Simulation summary

When Mn1 Si3 U1 in No. 107 is calculated with r²SCAN, the theoretical band gap is 0.00 eV.
We ran r²SCAN on Al1 Ca5 Si2 in No. 140 and found that its formation enthalpy is -0.44 eV atom⁻¹.
When RbPd4B2 in Cmmm is calculated with r2SCAN+rVV10, the net spin moment is 0.00 μB/atom.
We ran GGA-PBE on Cs1 Fe1 O4 Si1 in No. 173 and found that its formation enthalpy is -2.08 eV atom⁻¹.
When Co2CrAl (Fm-3m) is measured, the saturation moment per atom is 0.325 μB (low temperature compared to Tc, SQUID magnetometry). We ran r2SCAN+rVV10 on full-Heusler Co2CrAl and found that its net spin moment is 0.75 μB/atom.
We ran r²SCAN on N3 P1 Si1 in No. 12 and found that its K0 is 292 GPa.
When Ag1 B1 Hf1 S4 in No. 63 is calculated with r²SCAN, the mass density is 5.45 g/cm^3, the energy relative to competing phases is 174 meV per atom and the cohesive energy is 4.70 eV atom⁻¹.
We ran r2SCAN+U on Ni1 O3 Sc1 in No. 63 and found that its net spin moment is 0.00 μB/atom.
We ran r²SCAN on Hf1 Ir3 Si2 in No. 164 and found that its net spin moment is 0.00 μB/atom.
We ran PBEsol+DMFT at 600 K with a fixed double counting on Fe9 Si4 Ti3 in No. 221 (double counting: fixed, kelvin: 600) and found that its percentage of magnetic-ion-derived states at the poorer edge of the DMFT gap Eg, reported as 0 if Eg is zero or set by a wide band is 0.0 %.
When barium titanium trisulfide in No. 8 is calculated with r²SCAN, the formation enthalpy is -1.94 eV atom⁻¹.
When GdAl3(BO3)4 in R32 is calculated with GGA-PBE, the mass density is 4.21 g/cm^3, the energy relative to competing phases is -1 meV per atom and the cohesive energy is 6.62 eV atom⁻¹.